When a recoiling Al atom in AlF3 (α-AlF3, 6 F neighbours, 176-atom supercell at 0 K, PKA direction [1 -0.81 -0.19 0.09], 38° from the closest bond direction, impact parameter 1.0 Å with the F atom 3.4 Å ahead) is calculated with r2SCAN molecular dynamics, the max. KE of any other atom (E_PKA = 35.7 eV) is 6.3 eV, the max. KE of any other atom (E_PKA = 39.1 eV) is 6.5 eV and the max. KE of any other atom (E_PKA = 42.8 eV) is 6.8 eV.
We ran r2SCAN molecular dynamics on a recoiling P atom in GaP [#216] ([0.75 0.4 1] knock-on in a 144-atom cell at 0 K, 4-fold coordinated by Ga, launched 54° from the vector to a bonded neighbour, initial line of flight passing 1.3 Å from the P atom 3.6 Å ahead) and found that its max. KE of any other atom (E_PKA = 17.2 eV) is 1.8 eV, its max. KE of any other atom (E_PKA = 18.8 eV) is 1.4 eV and its max. KE of any other atom (E_PKA = 20.6 eV) is 1.9 eV.